First-principles data

Compound	Symmetry	Case	Theory	Calculated bandgap [eV]
MgNbCo2	Fm-3m	(110) surface, 4.2 Å film	hybrid DFT (HSE06)	0.00
Pt3NiO8	R-3m	sheet, 1 layer	HISS	2.86